## B4PNSb2 (space group Pmm2)
AM05 results
density of states within about 0.2 eV of the Fermi energy: 0.076 states/eV per atom

## Pt$_7$Ni (space group Fm$\bar{3}$m, cubic), uniaxial [111] strain of -1%
HSEsol results
density of states within about 0.2 eV of the Fermi energy: 0.547 states/eV per atom
DOS spin polarization near E$_F$: -7.75 %
maximum local spin moment: 1.484 Bohr magnetons

## VW$_3$ (space group Immm, orthorhombic), -1.6% equibiaxial strain in (010)
r²SCAN results
density of states within about 0.2 eV of the Fermi energy: 0.382 states/eV per atom
mean Fermi velocity ⟨v$_F$⟩: 7.200 10⁵ m/s
ΔE vs. the undeformed cell: 12.34 meV per atom
average in-plane stress (tensile positive): -8.127 GPa

## HgI (mercury(I) iodide) (space group Pm$\bar{3}$m, cubic), at a pressure of 0.5 GPa
rev-vdW-DF2 results
density of states within about 0.2 eV of the Fermi energy: 0.336 states/eV per atom
mean Fermi velocity ⟨v$_F$⟩: 8.464 10⁵ m/s
enthalpy relative to the I4/mmm phase: 213.7 meV per atom